[a test of r²SCAN's magnetic order (no splitting calculated)] orthorhombic perovskite SrOsO3: mean altermagnetic splitting in HSE06 = 0.000 eV
[a study of an altermagnet's splitting in HSE06 (with r²SCAN's k-mesh correction)] KFeF3 (I4/mcm) (remark: from a coarse k-mesh): mean altermagnetic splitting in HSE06 = 0.012 eV